Calculated properties

- Ba5AgAu4 (space group P4/mmm): r²SCAN reflectivity at 450 nm 35 %, reflectivity at 550 nm 34 %, reflectivity at 633 nm 36 %, reflectivity at 650 nm 38 %
- SrMnSn2Br8 (space group P2/m): HSE largest unsigned sphere-projected magnetic moment among manganese sites 4.57 Bohr magnetons
- Nb3Co3Ir2 (space group Pmmm): r²SCAN Nb 4d electron count per atom (filled states) 4.3, band center ε_4d − E_F of occupied Nb states -3.03 eV, Co 3d electron count per atom (filled states) 7.8, band center ε_3d − E_F of occupied Co states -2.19 eV, Ir 5d electron count per atom (filled states) 7.9, band center ε_5d − E_F of occupied Ir states -3.62 eV
- UK2GeS4 (space group P2/m, monoclinic): r²SCAN+rVV10 effective mass of electrons 6.90 m₀
- C15H22N2 (space group P2_1, monoclinic): r²SCAN+rVV10 V/N 8.4 Å3/atom
- Y6SiAs2Se3 (space group C2/m, monoclinic): r²SCAN shear modulus 52.3 GPa, Young modulus 128 GPa, ν 0.23, mass density 5.35 g/cm^3, B 78.3 GPa, universal anisotropy index A^U 0.59
- AlN2H6I3 (space group C2/m, monoclinic): r²SCAN shifted to the HSE06 gap + SOC n(589 nm) at 3° from c 1.86, principal refractive index at 589 nm (axis close to the bc-plane normal) 2.07, refractive index n_b at 589 nm 2.08
- ZrHf2Mg3N6 (space group C2/m, monoclinic): r²SCAN bulk elastic modulus 194 GPa
- PuTl2Br2Cl4 (space group C2/m, monoclinic): r²SCAN+U average Tl Bader charge 0.78 e, average Pu Bader charge 2.21 e, average Br Bader charge -0.59 e, average Cl Bader charge -0.65 e
- Y2HoCs3Se6 (space group C2/m, monoclinic): r²SCAN+rVV10 electron density-of-states effective mass 1.2 m₀, effective density of states in the conduction band at 300 K 3.2e+19 cm⁻³, gap to the next-higher conduction band 0.47 eV, hole effective mass m_h* 0.79 m₀, effective hole mass for density of states calculations 1.5 m₀, effective density of states in the valence band at 300 K 4.6e+19 cm⁻³
- GaPd4Ca2As3 (space group P-4m2, tetragonal): r²SCAN density of electronic states at ε_F 0.51 per eV per atom
- C2H5O3Re (space group P2_1/c, monoclinic): r²SCAN+rVV10 linear pressure coefficient of E_g -81.2 meV/GPa, computed change in band gap per unit volumetric strain 1.08 eV, computed volume deformation potential of the minimum direct band gap 1.50 eV, B 13.3 GPa
- Ca3Rh2H12 (space group P-3m1): r²SCAN shifted to the HSE06 gap photon energy hν at the 1 per micron onset of direct absorption 4.29 eV, computed absorption edge offset above E_g 0.43 eV, photon energy hν at the 10 per micron onset of direct absorption 4.44 eV, direct contribution to the absorption coefficient at 589 nm 0.00 per μm, limiting efficiency of a 0.5-micrometre-thick solar cell based on the direct absorption spectrum 0.0 %
- Ba2PtIn (space group Amm2): r²SCAN mean Ba Bader volume 32.3 Å³, mean Pt Bader volume 39.5 Å³, mean In Bader volume 37.0 Å³
- Bi2RhSc6 (space group P-62m, hexagonal): r²SCAN Sc 3d PDOS at E_F (states/eV/Sc atom) 0.71, Rh 4d PDOS at E_F (states/eV/Rh atom) 0.21, Bi 6s PDOS at E_F (states/eV/Bi atom) 0.009, Bi 6p PDOS at E_F (states/eV/Bi atom) 0.059
- Y5Te6 (space group C2/m, monoclinic): r²SCAN+rVV10 shear modulus 32.3 GPa, Young modulus 80.3 GPa, ν 0.24, mass density 5.90 g/cm^3, B 52.5 GPa, universal anisotropy index A^U 1.5
- ZnMgNa2Sb2 (space group Ibam, orthorhombic): r²SCAN+rVV10 NN Zn–Sb separation 2.78 angstrom, NN Mg–Sb separation 2.85 angstrom, NN Na–Sb separation 3.18 angstrom
- PtRaCl5 (space group C2/c, monoclinic): r²SCAN+rVV10 electric field gradient V_zz at Ra 12.9 ×10²¹ V/m², Ra-site field-gradient asymmetry parameter 0.36
- NaMoO2(PO4) (space group P21/c): r²SCAN formation energy -2.29 eV/atom
- C14H12ClCoN11 (space group P2_1, monoclinic): r²SCAN+rVV10 V/N 10.3 Å3/atom
- Zn2NBr (space group Pna2_1, orthorhombic): r²SCAN ratio of bulk modulus to shear modulus 2.06, longitudinal elastic wave velocity (v_l) 3.99 km/s, speed of sound (transverse waves) 2.17 km/s, Debye sound velocity v_D 2.42 km/s, Debye characteristic temperature 275 K, amorphous limit of the lattice thermal conductivity 0.67 W/m-K
- ReSr2NaO6 (space group P2_1/c, monoclinic): r²SCAN computed smallest same-k valence-to-conduction gap with SOC 2.63 eV
- SnInPd4Y2 (space group P-3m1, trigonal): r²SCAN Y 4d electron count per atom (filled states) 1.9, band center ε_4d − E_F of occupied Y states -2.50 eV, Pd 4d electron count per atom (filled states) 9.3, band center ε_4d − E_F of occupied Pd states -3.23 eV, In 5s electron count per atom (filled states) 1.2, band center ε_5s − E_F of occupied In states -6.02 eV
- WV2 (space group P-3m1, trigonal): r²SCAN density of electronic states at ε_F 1.12 per eV per atom
- Bi2TlCs2 (space group C2/c, monoclinic): r²SCAN+rVV10 NN Tl–Bi separation 3.14 angstrom, NN Cs–Bi separation 3.89 angstrom
- WInO4Cl (space group C2/m, monoclinic): r²SCAN shifted to the HSE06 gap refractive index n_b at 589 nm 1.80, 589 nm refractive index along an indicatrix axis inclined at 14° to a 1.82, n(589 nm) at 43° from c 1.84
- Rb2SiTe2S (space group P-1, triclinic): r²SCAN + SOC valence-band spin splitting 0.00 meV, valence-band spin-splitting strength α_v 0.00 eV Å, conduction-band spin splitting 0.00 meV, CB spin-splitting coefficient α 0.00 eV Å
- CaPdC2O6 (space group R-3, rhombohedral): r²SCAN ratio of bulk modulus to shear modulus 2.68, longitudinal elastic wave velocity (v_l) 6.18 km/s, speed of sound (transverse waves) 3.08 km/s, Debye sound velocity v_D 3.46 km/s, Debye characteristic temperature 457 K, amorphous limit of the lattice thermal conductivity 1.4 W/m-K
- AgLa2LiO2S2 (space group P-4m2, tetragonal): r²SCAN shifted to the HSE06 gap photon energy hν at the 1 per micron onset of direct absorption 3.38 eV, computed absorption edge offset above E_g 0.05 eV, photon energy hν at the 10 per micron onset of direct absorption 3.88 eV, direct contribution to the absorption coefficient at 589 nm 0.00 per μm, limiting efficiency of a 0.5-micrometre-thick solar cell based on the direct absorption spectrum 1.8 %
- IrYPO (space group P4/nmm, tetragonal): r²SCAN stiffness coefficient c11 283 GPa, stiffness coefficient c12 129 GPa, stiffness coefficient c13 75.7 GPa, stiffness coefficient c33 152 GPa, stiffness coefficient c44 34.2 GPa, stiffness coefficient c66 126 GPa
- Cu2Cs3Cl5 (space group Pnma, orthorhombic): r²SCAN+rVV10 mass density 3.81 g/cm^3
- RhPtAgIn (space group F-43m): r²SCAN interband part of Im ε(ω) at a photon energy of 3 eV 11, interband part of Im ε(ω) at a photon energy of 5 eV 5.8